3C-SiC in F-43m, interstitial Ni, neutral; r2SCAN + T-matrix (remark: not checked against measurements); ν_res for phonon scattering: 4.9 THz